{"compound": "CaLa3Ir", "space_group": "P-1", "method": "DFT (r2SCAN)", "elastic constant (C24) [GPa]": -3.5, "elastic constant (C25) [GPa]": -0.1, "elastic constant (C26) [GPa]": 4.0, "elastic constant (C34) [GPa]": 3.3, "elastic constant (C35) [GPa]": 3.0, "elastic constant (C36) [GPa]": -0.2}
{"compound": "PdAuSn4", "space_group": "#123", "method": "DFT (r2SCAN)", "elastic constant (C11) [GPa]": 93.5, "elastic constant (C12) [GPa]": 78.6, "elastic constant (C13) [GPa]": 66.8, "elastic constant (C33) [GPa]": 107, "elastic constant (C44) [GPa]": 7.5, "elastic constant (C66) [GPa]": 20.1}